According to HSE06 on r2SCAN geometries, an O atom (bonded to 1 In and 2 Ga; 3.20 Å from the defect) at interstitial H (charge -1; as a hydroxyl; nearest metals In at 2.4 Å, In at 2.7 Å, In at 2.7 Å, In at 2.8 Å and In at 3.0 Å) in amorphous InGaO_x (In/Ga = 1/2) (remark: such values missed their lab check; a learned potential made the glass; it may ionize in a larger cell; metals trap two of the electrons, and in HSE06 such forms are almost never as stable as charge +1; includes a lasting rearrangement of the glass) has a nuclear quadrupole coupling constant C_Q of ¹⁷O of 4.81 MHz. At the HSE06 on r2SCAN geometries level, an O atom (bonded to 1 Ga and 2 Zn; 3.13 Å from the defect) at interstitial H (charge -1; as H on metal; nearest metals Zn at 1.6 Å, Zn at 1.8 Å, Zn at 3.3 Å, Ga at 3.4 Å and Ga at 3.7 Å) in InGaZnO4 (amorphous, low density, 5.24 g/cm³) (remark: such values missed their lab check; a learned potential made the glass; usually not the lowest form at this charge) shows a nuclear quadrupole coupling constant C_Q of ¹⁷O of 4.90 MHz. According to LAK on r2SCAN geometries, an O atom (bonded to 3 In and 1 Zn; 3.47 Å from the defect) at interstitial H (charge +1; as a hydroxyl; nearest metals In at 2.6 Å, In at 2.8 Å, Ga at 2.8 Å, In at 2.9 Å and Ga at 3.1 Å) in amorphous In-Ga-Zn-O (In:Ga:Zn = 2:1:1) (remark: such values missed their lab check; a learned potential made the glass) has a nuclear quadrupole coupling constant C_Q of ¹⁷O of 3.19 MHz. According to LAK on r2SCAN geometries, an O atom (bonded to 1 In, 1 Ga and 1 Zn; 3.82 Å from the defect) at interstitial H (charge +1; as a hydroxyl; nearest metals Zn at 2.3 Å, Zn at 2.6 Å, Zn at 2.6 Å, In at 2.7 Å and In at 2.8 Å) in amorphous In-Ga-Zn-O (In:Ga:Zn = 1:1:2) (remark: such values missed their lab check; a learned potential made the glass) has a nuclear quadrupole coupling constant C_Q of ¹⁷O of 5.46 MHz. At the r2SCAN meta-GGA level, an O atom (bonded to 4 In at 2.09 to 2.39 Å) in amorphous In-Ga-Zn-O (In:Ga:Zn = 4:2:3) (undefected host, quenched structure no. 3) (remark: such values missed their lab check; a learned potential made the glass) shows a nuclear quadrupole coupling constant C_Q of ¹⁷O of 2.03 MHz and an electric-field-gradient (EFG) asymmetry η of 0.41. At the HSE06 on r2SCAN geometries level, an O atom (bonded to 4 In; 2.96 Å from the defect) at an O vacancy holding one H (charge -1; as H on metal; the missing O was bonded to 4 In; nearest metals In at 2.2 Å, In at 2.2 Å, In at 2.2 Å, In at 2.3 Å and In at 3.6 Å) in amorphous In-Ga-Zn-O (In:Ga:Zn = 10:1:1) (remark: such values missed their lab check; a learned potential made the glass; it may ionize in a larger cell; metals trap two of the electrons, and in HSE06 such forms are almost never as stable as charge +1) shows a nuclear quadrupole coupling constant C_Q of ¹⁷O of 2.23 MHz. According to r2SCAN meta-GGA, an O atom (bonded to 2 In and 1 Zn; 3.25 Å from the defect) at an O vacancy holding one H (charge +1; as H on metal; the missing O was bonded to 3 In and 1 Zn; nearest metals Zn at 1.8 Å, In at 2.2 Å, In at 2.4 Å, In at 2.6 Å and In at 3.2 Å) in amorphous In-Ga-Zn-O (In:Ga:Zn = 2:1:2) (remark: such values missed their lab check; a learned potential made the glass) has a nuclear quadrupole coupling constant C_Q of ¹⁷O of 3.56 MHz and an electric-field-gradient (EFG) asymmetry η of 0.64.